Computed values

compound; symmetry; functional; result
Fe2Cr3O12; #155; r²SCAN+U; heat of formation -1.6 eV/atom
NaSnN; #186; HSE06; theoretical bandgap energy 1.7 eV